Calculated properties

Compound; System; Theory; Remark; Binding energy (positive if bound) relative to interstitial H 5.0 Å into the amorphous InGaZnO4 (Fermi level at mid-gap of amorphous InGaZnO4) [eV]
V_O with added H near the a-SiO2/a-InGaZnO4 interface (model 2); depth in a-InGaZnO4 = 3.4 Å, relative to interface 2; HSE06; "one site in one model; includes a wider rearrangement of the stack; a lower structure may be missing; the passivant doesn't stay bonded at the defect; binding against interstitial H probably comes from the glass's unlike sites, not an attraction; its depth differs with its charge; not checked against measurements"; 0.36